Simulation summary

Q: What does PBE give for Ti3Ta2NbC6 (space group P3m1) (biaxial ε_∥ = +0.8%, (0001) plane)?
A: The N(E) within ~0.4 eV of E_F is 0.289 states/eV per atom.